Computed values

sodium peroxide (space group P-62m, no. 189) by an independent-particle absorption spectrum (r2SCAN+rVV10, shifted to HSE06's gap) -> Δn(589 nm) 0.221, n(589 nm) 1.54, theoretical optical absorption edge minus bandgap 0.49 eV
KSnSb (space group P63mc) by an independent-particle absorption spectrum (r2SCAN+rVV10, shifted to HSE06's gap) -> Δn(589 nm) 1.423, n(589 nm) 4.41, theoretical optical absorption edge minus bandgap 0.57 eV
GeSiP2 (space group P3m1, no. 156) by an independent-particle absorption spectrum (r2SCAN+rVV10, shifted to HSE06's gap) -> Δn(589 nm) 0.150, n(589 nm) 3.46, theoretical optical absorption edge minus bandgap 1.67 eV
Cs2AgScCl6 (space group Fm-3m, no. 225) by an independent-particle absorption spectrum (r2SCAN+rVV10, shifted to HSE06's gap) -> Δn(589 nm) 0.000, n(589 nm) 1.83, theoretical optical absorption edge minus bandgap 0.02 eV
Y3HgInCl12 (space group C2/m, no. 12) by an independent-particle absorption spectrum (r2SCAN+rVV10, shifted to HSE06's gap) -> Δn(589 nm) 0.162, n(589 nm) 2.08, theoretical optical absorption edge minus bandgap 0.27 eV
Sr2CuSbBr2 (space group R3m) by an independent-particle absorption spectrum (r2SCAN+rVV10, shifted to HSE06's gap) -> Δn(589 nm) 1.006, n(589 nm) 3.00, theoretical optical absorption edge minus bandgap 0.61 eV
sodium sulfide (space group P6_3/mmc, no. 194) by an independent-particle absorption spectrum (r2SCAN+rVV10, shifted to HSE06's gap) -> Δn(589 nm) 0.009, n(589 nm) 2.04, theoretical optical absorption edge minus bandgap 0.12 eV
Zr2SnO5 (space group P2_1/c, no. 14) by an independent-particle absorption spectrum (r2SCAN, shifted to HSE06's gap) -> Δn(589 nm) 0.078, n(589 nm) 2.44, theoretical optical absorption edge minus bandgap 0.26 eV
KSbBr4 (space group C2/c, no. 15) by an independent-particle absorption spectrum (r2SCAN+rVV10, shifted to HSE06's gap) -> Δn(589 nm) 0.117, n(589 nm) 2.21, theoretical optical absorption edge minus bandgap 0.00 eV
KCuSe (space group P63/mmc) by an independent-particle absorption spectrum (r2SCAN+rVV10, shifted to HSE06's gap) -> Δn(589 nm) 0.612, n(589 nm) 2.54, theoretical optical absorption edge minus bandgap 0.00 eV
Ba3CaMoO7 (space group P2_1, no. 4) by an independent-particle absorption spectrum (r2SCAN, shifted to HSE06's gap) -> Δn(589 nm) 0.026, n(589 nm) 2.15, theoretical optical absorption edge minus bandgap 0.25 eV
SrTi2SnO6 (space group R3m, no. 160) by an independent-particle absorption spectrum (r2SCAN, shifted to HSE06's gap) -> Δn(589 nm) 0.173, n(589 nm) 2.51, theoretical optical absorption edge minus bandgap 0.31 eV
tin telluride (space group Cmc2_1, no. 36) by an independent-particle absorption spectrum (r2SCAN+rVV10, shifted to HSE06's gap) -> Δn(589 nm) 1.929, n(589 nm) 6.00, theoretical optical absorption edge minus bandgap 0.52 eV; vs experimental value: SnTe (rock salt, Fm-3m): refractive index = 6.5 (300 K)
CsZnAs (space group C2/m) by an independent-particle absorption spectrum (r2SCAN+rVV10, shifted to HSE06's gap) -> Δn(589 nm) 1.082, n(589 nm) 3.06, theoretical optical absorption edge minus bandgap 0.20 eV
NaCuS (space group Pnma, no. 62) by an independent-particle absorption spectrum (r2SCAN+rVV10, shifted to HSE06's gap) -> Δn(589 nm) 0.270, n(589 nm) 2.70, theoretical optical absorption edge minus bandgap 0.10 eV
Cd2Br5(CN) (space group Cm) by an independent-particle absorption spectrum (r2SCAN+rVV10, shifted to HSE06's gap) -> Δn(589 nm) 1.084, n(589 nm) 2.10, theoretical optical absorption edge minus bandgap 0.44 eV
gallium dibromide (space group Pnna, no. 52) by an independent-particle absorption spectrum (r2SCAN+rVV10, shifted to HSE06's gap) -> Δn(589 nm) 0.044, n(589 nm) 2.10, theoretical optical absorption edge minus bandgap 0.41 eV
CsMoAsO6 (space group Pnma, no. 62) by an independent-particle absorption spectrum (r2SCAN, shifted to HSE06's gap) -> Δn(589 nm) 0.118, n(589 nm) 2.30, theoretical optical absorption edge minus bandgap 0.02 eV
Cs2CdTiSe4 (space group Fddd, no. 70) by an independent-particle absorption spectrum (r2SCAN, shifted to HSE06's gap) -> Δn(589 nm) 0.129, n(589 nm) 2.22, theoretical optical absorption edge minus bandgap 0.21 eV
phosphorus sesquisulfide (space group R3m, no. 160) by an independent-particle absorption spectrum (r2SCAN+rVV10, shifted to HSE06's gap) -> Δn(589 nm) 0.282, n(589 nm) 2.55, theoretical optical absorption edge minus bandgap 0.52 eV
Hg3SnF6 (space group P-1) by an independent-particle absorption spectrum (r2SCAN+rVV10, shifted to HSE06's gap) -> Δn(589 nm) 1.219, n(589 nm) 2.37, theoretical optical absorption edge minus bandgap 0.55 eV
Ca4SbBr5 (space group C2/m, no. 12) by an independent-particle absorption spectrum (r2SCAN+rVV10, shifted to HSE06's gap) -> Δn(589 nm) 0.403, n(589 nm) 2.26, theoretical optical absorption edge minus bandgap 0.05 eV
Ca4YO4N (space group I4/mmm, no. 139) by an independent-particle absorption spectrum (r2SCAN+rVV10, shifted to HSE06's gap) -> Δn(589 nm) 0.246, n(589 nm) 2.21, theoretical optical absorption edge minus bandgap 0.00 eV
BaSnTeS (space group P4mm) by an independent-particle absorption spectrum (r2SCAN+rVV10, shifted to HSE06's gap) -> Δn(589 nm) 0.508, theoretical optical absorption edge minus bandgap 0.13 eV
potassium dititanate (space group C2/m, no. 12) by an independent-particle absorption spectrum (r2SCAN, shifted to HSE06's gap) -> Δn(589 nm) 0.139, n(589 nm) 1.86, theoretical optical absorption edge minus bandgap 0.05 eV
β-gallium selenide (space group P6_3/mmc, no. 194) by an independent-particle absorption spectrum (r2SCAN+rVV10, shifted to HSE06's gap) -> Δn(589 nm) 0.021, n(589 nm) 2.91, theoretical optical absorption edge minus bandgap 0.27 eV; vs experimental value: GaSe (phase not stated): size of the birefringence = 0.35 (single crystal, approximate), refractive index = 2.6 (mid-infrared)
BaSrCu4O4 (space group I-4m2) by an independent-particle absorption spectrum (r2SCAN, shifted to HSE06's gap) -> Δn(589 nm) 0.058, n(589 nm) 2.36, theoretical optical absorption edge minus bandgap 0.19 eV
Rb2Hg3Sn2F12 (space group R-3, no. 148) by an independent-particle absorption spectrum (r2SCAN+rVV10, shifted to HSE06's gap) -> Δn(589 nm) 0.620, n(589 nm) 1.91, theoretical optical absorption edge minus bandgap 0.00 eV
tetragonal stannous fluoride by an independent-particle absorption spectrum (r2SCAN, shifted to HSE06's gap) -> Δn(589 nm) 0.035, n(589 nm) 1.86, theoretical optical absorption edge minus bandgap 0.70 eV
K2TeI2Cl4 (space group Pnnm, no. 58) by an independent-particle absorption spectrum (r2SCAN+rVV10, shifted to HSE06's gap) -> Δn(589 nm) 0.869, n(589 nm) 2.52, theoretical optical absorption edge minus bandgap 0.00 eV
LiMg2TcN4 (space group Pmn2_1, no. 31) by an independent-particle absorption spectrum (r2SCAN, shifted to HSE06's gap) -> Δn(589 nm) 0.005, n(589 nm) 2.58, theoretical optical absorption edge minus bandgap 0.09 eV
BaHgS2 (space group R-3m, no. 166) by an independent-particle absorption spectrum (r2SCAN+rVV10, shifted to HSE06's gap) -> Δn(589 nm) 0.506, n(589 nm) 2.06, theoretical optical absorption edge minus bandgap 0.65 eV